Computed values

Ga$_2$SiSe (space group I$\bar{4}$2d), +0.5% isotropic strain within the (100) plane / r²SCAN+D3(BJ) / average electronic part of the relative permittivity 11.08 / orientationally averaged refractive index in the long-wavelength limit 3.329
Sr$_2$CaSbBr$_2$Cl (space group P4/mmm) / LDA (remark: doubtful) / average electronic part of the relative permittivity 5.049 / orientationally averaged refractive index in the long-wavelength limit 2.247